First-principles data

| formula | symmetry | system | functional | Bader charge of B [e] | Bader volume of B [Å³] |
|---|---|---|---|---|---|
| Mo₃Al | Pm3̄n | B interstitial (Bᵢ), lowest-energy site, B coordinated by 5 Mo and 2 Al | r2SCAN meta-GGA | -1.27 | 10.5 |